First-principles data

Task: estimate the r²SCAN+rVV10 result for the (31-2) surface of Y4O in C2/c.
Answer: surface energy 0.9 J/m2